Computed values

1. substrate-free Hf0.5Zr0.5O2 film with a thickness of 6 cation layers, cut parallel to the (100) plane of the polar Pca21 crystal, c as the polar axis, Hf and Zr alternating plane by plane, 2 O removed from each face of the 26 Å² slab cell with 2 F added for each one: HSE06 on r2SCAN+rVV10 geometries (remark: this method missed its lab check; the k-mesh can miss a band edge) ionisation energy (from the bulk band edge, polarization's positive face) 10.21 eV, ionisation energy (from the bulk band edge, polarization's negative face) 10.35 eV